Simulation summary

- 4H-SiC, V_Si-V_C complex, 4H polytype, charge 0, spin 1, on the hexagonal site of Si and the quasi-cubic site of C, about Cs symmetry, nucleus: C with 4 Si at 1.88 to 1.90 Å, 2.98 Å from the atom with the most spin: DFT-HSE06 (remark: the ground state is unsure) principal ¹³C hyperfine coupling constant of smallest magnitude 6.26 MHz, principal ¹³C hyperfine coupling constant of intermediate magnitude 6.33 MHz, principal ¹³C hyperfine coupling constant of largest magnitude 11.0 MHz, core-polarization contribution to the ¹³C isotropic hyperfine coupling constant -1.44 MHz
- cubic diamond (C), V_C, charge -2, spin 1, about C3v symmetry, nucleus: C with 4 C at 1.49 to 1.55 Å, 1.49 Å from the atom with the most spin, mean of 3 alike: DFT-HSE06 principal ¹³C hyperfine coupling constant of smallest magnitude -8.86 MHz, principal ¹³C hyperfine coupling constant of intermediate magnitude -10.8 MHz, principal ¹³C hyperfine coupling constant of largest magnitude -10.9 MHz, core-polarization contribution to the ¹³C isotropic hyperfine coupling constant 1.28 MHz